Relaxed structures from a DFT study of the aqueous cleavage of the Ge-Cl bond of Ge(OH)3-Cl by H3PO4; 3 further explicit waters

They can include metastable forms and fragments. Learned potentials proposed many of the starting structures.

An intermediate (1 Cl, 1 Ge, 12 H, 10 O and 1 P atoms, singlet), relaxed in B3LYP-D4 in a continuum of water:
25
pbc="F F F"
O -0.401 0.42 2.365
Ge 0.815 0.91 1.138
O 1.849 -0.356 0.372
O 0.826 2.592 0.501
Cl 2.438 1.392 2.751
O 0.589 -1.091 -1.76
P -0.634 -0.125 -1.563
O -0.655 0.943 -2.683
O -1.932 -0.92 -1.774
O -0.544 0.502 -0.178
O 0.824 2.935 -2.201
O -1.28 -2.204 2.127
O -2.396 -2.806 -0.228
H -0.054 0.542 3.264
H 2.752 -0.393 0.725
H 1.453 3.149 0.992
H 1.268 -0.962 -1.029
H -0.027 1.763 -2.537
H -2.117 -1.742 -1.12
H 1.725 2.815 -2.539
H 0.899 2.871 -1.214
H -0.97 -1.271 2.196
H -0.491 -2.742 2.291
H -1.979 -3.623 -0.545
H -1.96 -2.599 0.649
